Calculated properties

When a loss peak (mostly the O-H stretch of weakly hydrogen-bonded OH bonded to Si; the higher in wavenumber of 2 such) in the infrared difference spectrum (after less before, reacting groups only, field normal to the surface, 20 cm-1 line width) of the step O-H* + SiMe3Cl → O-SiMe2Cl* + CH4 on α-cristobalite SiO2(101) with 4.9 single silanols per nm² (1.6 nm² cell) is calculated with r²SCAN+rVV10 (remark: such values missed their lab check in r2SCAN+rVV10; the product may have lower forms), the harmonic vibrational frequency is 3773 cm⁻¹.